Computed values

CHOH(ads) → CH(ads) + OH(ads) on mixed-terminated (Hf/N) HfN(100) was studied in RPBE//rev-vdW-DF2 (remark: not checked against measurements), where its Δ_rE for separately adsorbed species equals -1.49 eV.
Within r2SCAN+rVV10, polar orthorhombic ZrO2 (space group Pca2_1) with 3.12% of the cations replaced by Ca and 3.12% by W (unstressed, disorder represented by a single Zr30CaWO64 quasirandom cell) is found to have a CN_eff(Ca) of 6.8, an average length of bonds to Ca of 2.301 Å, a CN_eff(Zr) of 6.7, an average length of bonds to Zr of 2.144 Å, a CN_eff(W) of 6.2 and an average length of bonds to W of 1.969 Å.
The reaction SiH(NMe2)3 → SiH(NMe2)2* + NMe2* (dissociative adsorption) on bare α-Al2O3(0001) (computational cell spanning 1.37 nm^2) was studied in r2SCAN+rVV10 (remark: charges from the smooth valence density), where its total Bader charge of the incoming gas-phase atoms at the transition state equals -0.02 e.
HfO2/Ge(001) interface with a nearby oxygen vacancy (0.4 Å into the amorphous HfO2 from interface 1, the upper (001) face of Ge against HfO2, total charge +2, reaction: H in the O vacancy + H on a nearby anion → the vacancy + H2) was studied in hybrid DFT (HSE06) (remark: one path at one site in one model; the vacancy has moved by the end; not checked against measurements), where its E_TS − E_FS equals 0.76 eV and its E_FS − E_IS equals 0.88 eV.
Within ωB97X-D3(BJ), the gas-phase conversion of In(CH3)3 to In(CH3)2(PH2) via protonolysis by PH3 with release of CH4 is found to have a r(In–P) for the bond formed in the first product of 2.48 Å, an In–P Mayer bond order in the first product (new bond) of 1.02, a net atomic charge of In in the first product by Hirshfeld partitioning of 0.54 e, a r_H–C (new bond in product 2) of 1.10 Å and a BO_Mayer(H–C) of the new bond in product 2 of 1.00.
Within r2SCAN ΔSCF on r2SCAN+rVV10 geometries, an Al atom (in C4H10AlO; bonded to O and C, and to 2 N of the surface) of the adsorbed product of the step N-H* + AlMe2(OiPr) → N-AlMe(OiPr)* + CH4 on TiN(111) slab capped by a complete layer of NH in place of the next N plane (at a coverage of 1.08/nm²) (remark: its lab check passed, but had no case like this; an idealized termination; its calibration, in a metal, may not carry over; the product may have lower forms; the hole is probably overscreened in this small cell) is found to have an Al 2p3/2 binding energy (referenced to the Fermi level, calibrated to one measured line) of 73.43 eV.
Within DFT (r2SCAN), GeO2/Ge(001) interface with a nearby oxygen vacancy (2.1 Å into the amorphous GeO2 from interface 1, total charge 0, reaction: Ge-Ge + HF → Ge-F + H-Ge) (remark: one path at one site in one model; the reactants have a lower arrangement; only H's modes are counted; not checked against measurements) is found to have a ΔE_ZPE‡ (forward, H) of -0.154 eV, a zero-point correction to the forward migration or reaction barrier for ²H of -0.109 eV, a zero-point energy correction to the reverse barrier for hydrogen of -0.106 eV, a ΔZPE of the reverse barrier with deuterium of -0.075 eV, a reaction ZPE change, products minus reactants, with ¹H of -0.047 eV and a ΔE_ZPE (reaction, D) of -0.034 eV.
Interstitial Si (Si_i) in MgZn7Se8 (F-43m, No. 216) (alloy with an ordered atomic arrangement) was studied in DFT (r2SCAN), where its QTAIM charge of the Si atom with the defect in the +2 charge state equals 0.69 e, its QTAIM charge of the Si atom with the defect in the 0 charge state equals 0.66 e and its QTAIM charge of the Si atom with the defect in the -1 charge state equals 0.25 e.
the reaction Co(iPr-amd)2* → Co(iPr-amd)* + iPr-amd* on Co/Si-terminated CoSi(100) precovered with 5.1 Cl per nm² (1.56 nm² cell, iPr-amd: N,N'-diisopropylacetamidinate) was studied in harmonic transition-state theory on RPBE//rev-vdW-DF2 (remark: the surface itself rearranges; the layer rearranges into a higher form than its reference, and a lower one may exist; a lower path may have been missed; no saddle was found on the path; may be too fast, as any rise to the separated fragments isn't counted; may be bound too weakly, as this method favours another spin), where its decadic logarithm of the reactive sticking coefficient at 300 °C in the absence of blocking by the layer equals -59.7.
Within DFT (r2SCAN), a Zn atom (with a share of the trapped electrons; neighbours O at 2.00, 2.02 and 2.03 Å; nearest metal Ga at 2.46 Å; 1.57 Å from the defect) at an O vacancy (charge 0; the missing O was bonded to 1 In, 1 Ga and 1 Zn; nearest metals Ga at 1.4 Å, Zn at 1.6 Å, In at 2.1 Å, Zn at 3.3 Å and Zn at 3.4 Å) in amorphous 5:1:3 indium-gallium-zinc oxide (remark: not checked against measurements; a learned potential made the glass; with the core hole its sign may differ) is found to have an initial-state Zn 1s binding energy relative to the average for zinc in the defect-free film of 0.70 eV and an initial-state Zn 1s core-level shift (CLS) from the same atom's binding energy in the pristine structure of 0.76 eV.
An O atom (bonded to 4 Zn; 2.98 Å from the defect) at interstitial H (charge +1; as a hydroxyl; nearest metals Zn at 2.2 Å, Zn at 2.4 Å, Zn at 2.4 Å, Zn at 2.7 Å and In at 2.7 Å) in amorphous InZnO_x (In/Zn = 1/5) was studied in LAK on r2SCAN geometries (remark: such values missed their lab check; a learned potential made the glass; includes a lasting rearrangement of the glass; the sign means little, as η is near 1), where its ¹⁷O quadrupolar coupling constant C_Q equals -1.24 MHz.
Within LAK on r2SCAN geometries, a Zn atom (with a share of the trapped electrons; neighbours O at 1.97, 2.03 and 2.06 Å; nearest metal In at 2.64 Å; 1.96 Å from the defect) at an O vacancy with one H 4.2 Å away (charge -1; as H on metal; the missing O was bonded to 2 In and 2 Zn; the metals nearest to the vacant site are In at 1.6 Å, Zn at 2.0 Å, Zn at 2.5 Å, In at 3.1 Å and Zn at 3.3 Å) in amorphous In-Zn oxide (In:Zn = 1:2) (remark: such values missed their lab check; a learned potential made the glass; it may ionize in a larger cell; metals trap two of the electrons, and in HSE06 such forms are almost never as stable as charge +1) is found to have a ⁶⁷Zn quadrupole coupling C_Q (eQV_zz/h) of -14.6 MHz and an EFG asymmetry parameter η of 0.67.
Interstitial Rh (Rh_i) in beta-trisilicon tetranitride (q = 0, S = 1/2, approximately C1 symmetry) was studied in PBEsol on HSE06 geometries, where its N↑ − N↓ summed over all N atoms equals 0.19 electrons, its N↑ − N↓ summed over all Rh atoms equals 0.81 electrons and its N↑ − N↓ summed over all Si atoms equals 0.00 electrons.
Within PBEsol + non-self-consistent spin-orbit coupling on rescaled r2SCAN geometries, a substrate-free layer, 0.21 nm thick, parallel to the (11-20) plane of Al3Ir (P6_3/mmc, No. 194) (1 atom thick, at 300 K, current in the [0001] direction) (remark: not checked against measurements; partly reconstructed from the ideal cut) is found to have a ballistic Landauer conductance per unit width at μ − E_F = -0.2 eV of 1.83 G₀/nm, a ballistic Landauer conductance per unit width at μ − E_F = -0.1 eV of 2.56 G₀/nm, a ballistic Landauer conductance per unit width at μ − E_F = +0.1 eV of 1.74 G₀/nm and a ballistic Landauer conductance per unit width at μ − E_F = +0.2 eV of 1.78 G₀/nm.
A Ga atom (bonded to 4 O; 3.43 Å from the defect) at an O vacancy (charge +2; the missing O was bonded to 2 In and 1 Ga; nearest metals Ga at 2.0 Å, In at 2.5 Å, In at 3.0 Å, In at 3.2 Å and Ga at 3.4 Å) in amorphous InGaO_x (In/Ga = 3/1) was studied in DFT (r2SCAN) (remark: not checked against measurements; a learned potential made the glass; includes a lasting rearrangement of the glass; without the cell's charged background, about 0.2 eV higher per unit of positive charge; with the core hole its sign may differ), where its initial-state Ga 1s binding energy relative to the average for gallium in the defect-free film equals -0.15 eV and its initial-state Ga 1s core-level shift (CLS) from the same atom's binding energy in the pristine structure equals -0.08 eV.
The band of the torsion of OH bonded to Ga (mixed with the Ga-O stretch of OH bonded to Ga; the highest in wavenumber of 4 such; one mode per cell) on GaN(0001) slab with its topmost Ga atoms present as 75% Ga–OH and 25% Ga–H2O (slab model with a cell area of 1.0 nm²) was studied in r2SCAN+rVV10 (remark: the slab has an unscreened polarization field), where its harmonic normal-mode frequency equals 641 cm-1.
A Cl atom (bonded to Al, and to Al of the surface; Cl-Al 2.56 Å, Cl-surface Al 2.21 Å) of intact adsorbed AlCl3 on AlN(0001) surface with three F atoms per four surface Al atoms (at a coverage of 1.00/nm²) was studied in PBEsol ΔSCF on r2SCAN+rVV10 geometries (remark: not checked against measurements; the slab has an unscreened polarization field; partly dissociated, with a bond stretched by over 18%; at best metastable, as a reacted form is lower; a bond of the surface opens), where its Cl 2p3/2 core-level shift (CLS) from the line of Cl bound to Al in gas-phase AlCl3 equals -1.14 eV.
C substituting for O adjacent to Cl substituting for O (C_O–Cl_O) in monoclinic zirconium(IV) oxide (charge -2, spin 1/2, on the O site with 4 Zr at a mean 2.21 Å and the O site with 3 Zr at a mean 2.09 Å, about C1 symmetry, nucleus: Cl with 3 Zr at 2.41 to 2.64 Å, 2 O at 2.63 to 2.69 Å and 1 C at 2.72 Å, part of the defect, 2.41 Å from the atom with the most spin) was studied in hybrid DFT (HSE06) (remark: the isotropic part lacks core polarization; in a test radical the isotropic part was over 25% off the all-electron value), where its isotropic hyperfine parameter A_iso of chlorine-35 equals -2.95 MHz and its ³⁵Cl dipolar hyperfine constant T (A∥ = a_iso + 2T) equals -0.41 MHz.
an isolated P atom on a single MoTe2 layer was studied in HSE06+D3(BJ)//r2SCAN+rVV10 (remark: not checked against measurements), where its energy change on adsorbing an isolated atom on the surface (negative if bound) equals -0.855 eV.
C substituting for O adjacent to interstitial Cu (C_O–Cu_i) in low quartz (silicon(IV) oxide) (charge +2, spin 1/2, about C1 symmetry, nucleus: Si with 3 O at 1.57 to 1.68 Å and 1 C at 1.84 Å, 1.84 Å from the atom with the most spin) was studied in hybrid DFT (HSE06) (remark: may be spin-contaminated; the isotropic part lacks core polarization), where its ²⁹Si a_iso equals 28.7 MHz and its axial spin-dipolar term b of the ²⁹Si A-tensor (A∥ = a_iso + 2b) equals -2.20 MHz.
gallium on the aluminum site near the Al2O3/GaN(0001) interface (4.9 Å into the amorphous Al2O3 from interface 2, the N face, (000-1), of GaN against Al2O3, at a site bonded to 5 O, Fermi level at the VBM of GaN, against α-Ga and fcc Al) was studied in HISS (remark: one site in one model; includes a wider rearrangement of the stack; a hybrid's energy for a metal is a doubtful reference; not checked against measurements), where its E^f (q = -1) equals 8.97 eV.
Within rev-vdW-DF2, a 5-atom W cluster on hydroxylated monoclinic HfO2(-111), with 2.3 terminal OH and 2.3 bridging OH per nm² (lowest form found, unreacted with the surface) (remark: the same calculation in r2SCAN+rVV10 missed its lab check; rests on an intact structure that is metastable against reacting with the surface) is found to have a binding energy per atom relative to isolated adatoms (positive = bound) of 3.05 eV, a reaction energy for cluster(N) → cluster(N−1) + isolated adatom, all adsorbed of 4.28 eV, an E/atom above the bulk metal of 2.99 eV, an E_b/n relative to isolated gas-phase atoms (positive = bound) of 5.74 eV and an E_3 + E_2 − E_N (adsorbed clusters, N the total number of atoms) of 5.48 eV.
adsorbed CHCOH on the Al/Cu-terminated (001) facet of the η2 phase of CuAl (lattice parameters a > c > b) was studied in rev-vdW-DF2, where its shortest C–Al bond length between adsorbate and surface equals 1.97 Å, its internal C-H bond length of the adsorbate equals 1.11 Å, its d(C–C) in the adsorbate equals 1.36 Å, its internal C-O bond length of the adsorbate equals 1.38 Å and its internal O-H bond length of the adsorbate equals 0.98 Å.
Interstitial Pd (Pd_i) diffusion in TiSi (titanium monosilicide) (Pnma, No. 62) (setting with b shortest and a longest) was studied in DFT (r2SCAN), where its Bader charge of Pd in the lowest-energy configuration equals -1.35 e, its magnetic moment of Pd in the lowest-energy state equals 0 μ_B, its relaxation volume in the lowest-energy state equals 23.4 Å3, its shortest Pd-Si distance in the lowest-energy state equals 2.35 Å and its shortest Pd-Ti distance in the lowest-energy state equals 2.36 Å.